GGA-PBEsol run on Co1 Cu1 Ru1 [#156] finished: near-Fermi-level density of states (DOS, window half-width ≈ 0.4 eV) = 1.094 states/eV per atom, largest atomic spin magnetic moment = 1.504 μB
PBE+D3 run on C7 Ge1 Si8 [#6], (100) in-plane biaxial strain of +1% finished: near-Fermi-level density of states (DOS, window half-width ≈ 0.4 eV) = 0.077 states/eV per atom
GGA-PBE run on VMn3O8 [C2/m] (remark: doubtful) finished: near-Fermi-level density of states (DOS, window half-width ≈ 0.4 eV) = 0.247 states/eV per atom, near-EF spin polarization = 21.17 %, largest atomic spin magnetic moment = 2.672 μB
GGA-PBEsol run on Co2PAs2Cl [P21] (remark: doubtful: the average over energy may be far from the value at the Fermi level itself, and can even change the other way) finished: near-Fermi-level density of states (DOS, window half-width ≈ 0.4 eV) = 0.354 states/eV per atom
r²SCAN run on Co1 Ni3 Si8 [#47], (001) in-plane biaxial strain of +2% finished: near-Fermi-level density of states (DOS, window half-width ≈ 0.4 eV) = 0.203 states/eV per atom
GGA-PBE run on Co6 Ge3 Mg1 Si3 [#187], (0001) in-plane biaxial strain of +2.4% finished: near-Fermi-level density of states (DOS, window half-width ≈ 0.4 eV) = 0.543 states/eV per atom, E(ε) − E(0) = 14.96 meV atom⁻¹, avg. in-plane stress (+ = tension) = 7.800 GPa
PW91 run on Nb1 O4 W1 [#14], at 6 GPa finished: near-Fermi-level density of states (DOS, window half-width ≈ 0.4 eV) = 0.909 states/eV per atom
GGA-PBE run on BaSrRu2O6 [Pmma], Pmma order with 33% unlike pairs finished: near-Fermi-level density of states (DOS, window half-width ≈ 0.4 eV) = 0.528 states/eV per atom, near-EF spin polarization = -13.94 %, largest atomic spin magnetic moment = 1.171 μB
GFN1-xTB (tight binding) run on Mo1 Nb2 Se8 W1 [#25], -1.5% axial strain in the [001] direction finished: near-Fermi-level density of states (DOS, window half-width ≈ 0.4 eV) = 0.564 states/eV per atom, E(ε) − E(0) = 1.677 meV atom⁻¹, uniaxial stress σ (positive in tension) = -1.759 GPa
optB88-vdW run on Hf1 O8 V3 [#71], at 3 GPa finished: near-Fermi-level density of states (DOS, window half-width ≈ 0.4 eV) = 0.470 states/eV per atom, near-EF spin polarization = 94.61 %, largest atomic spin magnetic moment = 1.055 μB
GGA-PBEsol run on Hf2 Nb1 Si8 Ti5 [#25], (010) in-plane biaxial strain of +1.2% finished: near-Fermi-level density of states (DOS, window half-width ≈ 0.4 eV) = 0.574 states/eV per atom, E(ε) − E(0) = 2.054 meV atom⁻¹, avg. in-plane stress (+ = tension) = 1.853 GPa
GGA-PBE run on stage-1 RbC8 (remark: doubtful) finished: near-Fermi-level density of states (DOS, window half-width ≈ 0.4 eV) = 0.191 states/eV per atom
r²SCAN run on ZrTiN2 [Cmmm], -1% biaxial strain in the (010) plane finished: near-Fermi-level density of states (DOS, window half-width ≈ 0.4 eV) = 0.374 states/eV per atom, E(ε) − E(0) = 3.985 meV atom⁻¹, avg. in-plane stress (+ = tension) = -5.550 GPa
GFN1-xTB (tight binding) run on Se8 Si1 Ti3 [#12] finished: near-Fermi-level density of states (DOS, window half-width ≈ 0.4 eV) = 1.116 states/eV per atom, Hill shear modulus = 48.30 GPa, Young's modulus E in the Hill approximation = 118.3 GPa
WC run on Fe2 Mn1 Ni5 Pd4 [#25], (100) in-plane biaxial strain of +2.4% finished: near-Fermi-level density of states (DOS, window half-width ≈ 0.4 eV) = 0.778 states/eV per atom, near-EF spin polarization = -42.36 %, largest atomic spin magnetic moment = 3.687 μB
GGA-PBEsol run on C7 Ta4 Ti3 [#8], (001) in-plane biaxial strain of -1% finished: near-Fermi-level density of states (DOS, window half-width ≈ 0.4 eV) = 0.293 states/eV per atom, E(ε) − E(0) = 4.833 meV atom⁻¹, avg. in-plane stress (+ = tension) = -6.886 GPa
r²SCAN run on Co3Ni3Sn4S4 [Cm] finished: near-Fermi-level density of states (DOS, window half-width ≈ 0.4 eV) = 0.575 states/eV per atom
GGA-PBEsol run on Li2Ni3SbO8 [R-3m], +4.5% biaxial strain in the (0001) plane, other dimensions held finished: near-Fermi-level density of states (DOS, window half-width ≈ 0.4 eV) = 0.411 states/eV per atom, near-EF spin polarization = 86.35 %, largest atomic spin magnetic moment = 0.741 μB, E(ε) − E(0) = 32.24 meV atom⁻¹, avg. in-plane stress (+ = tension) = 10.87 GPa
r²SCAN run on C14 TiMn2, (0001) in-plane biaxial strain of +2.4% finished: near-Fermi-level density of states (DOS, window half-width ≈ 0.4 eV) = 0.655 states/eV per atom, near-EF spin polarization = -26.54 %, largest atomic spin magnetic moment = 3.473 μB, E(ε) − E(0) = 14.90 meV atom⁻¹, avg. in-plane stress (+ = tension) = 4.826 GPa
GGA-PBE run on Cd1 Co1 O2 [#115] (remark: doubtful) finished: near-Fermi-level density of states (DOS, window half-width ≈ 0.4 eV) = 0.484 states/eV per atom
GGA-PBEsol run on Cs1 O6 Re2 [#227] finished: near-Fermi-level density of states (DOS, window half-width ≈ 0.4 eV) = 0.611 states/eV per atom, near-EF spin polarization = 2.04 %, largest atomic spin magnetic moment = 0.738 μB
r2SCAN+rVV10 run on S3 Se5 Ta2 W2 [#156] finished: near-Fermi-level density of states (DOS, window half-width ≈ 0.4 eV) = 0.340 states/eV per atom
PBE+D3(BJ) run on Mo2 Nb1 Re1 S8 [#187], (0001) in-plane biaxial strain of +0.8% finished: near-Fermi-level density of states (DOS, window half-width ≈ 0.4 eV) = 0.386 states/eV per atom, near-EF spin polarization = 9.26 %, E(ε) − E(0) = 1.250 meV atom⁻¹, avg. in-plane stress (+ = tension) = 1.780 GPa
GGA-PBEsol run on TiNb3Co8 [P-4m2] finished: near-Fermi-level density of states (DOS, window half-width ≈ 0.4 eV) = 1.475 states/eV per atom
GGA-PBEsol run on O7 Ru2 Sr3 [#139] finished: near-Fermi-level density of states (DOS, window half-width ≈ 0.4 eV) = 0.484 states/eV per atom, near-EF spin polarization = -14.35 %, largest atomic spin magnetic moment = 1.134 μB
GGA-PBE run on Mn5 Si3 [#193], (0001) in-plane biaxial strain of -3% finished: near-Fermi-level density of states (DOS, window half-width ≈ 0.4 eV) = 1.222 states/eV per atom, E(ε) − E(0) = 33.23 meV atom⁻¹, avg. in-plane stress (+ = tension) = -15.75 GPa
GGA-PBEsol run on C1 S1 Ta2 [#38], (001) in-plane biaxial strain of +0.8% (remark: doubtful: the average over energy may be far from the value at the Fermi level itself, and can even change the other way) finished: near-Fermi-level density of states (DOS, window half-width ≈ 0.4 eV) = 0.330 states/eV per atom
GGA-PBEsol run on Nb1 O8 Ti1 V2 [#65], (001) in-plane biaxial strain of -1% finished: near-Fermi-level density of states (DOS, window half-width ≈ 0.4 eV) = 0.455 states/eV per atom, near-EF spin polarization = 86.74 %, largest atomic spin magnetic moment = 1.296 μB, E(ε) − E(0) = 2.775 meV atom⁻¹, avg. in-plane stress (+ = tension) = -4.032 GPa
r²SCAN run on GaBi [P4/nmm] finished: near-Fermi-level density of states (DOS, window half-width ≈ 0.4 eV) = 0.301 states/eV per atom
vdW-DF-C09 run on Ti6AlSiC4 [P-6m2] finished: near-Fermi-level density of states (DOS, window half-width ≈ 0.4 eV) = 0.308 states/eV per atom
GGA-PBE run on Cu4Sn4AsP3 [P-43m] finished: near-Fermi-level density of states (DOS, window half-width ≈ 0.4 eV) = 0.291 states/eV per atom
revTPSS run on Pd3P [Pnma], +0.8% uniaxial strain along [010] finished: near-Fermi-level density of states (DOS, window half-width ≈ 0.4 eV) = 0.385 states/eV per atom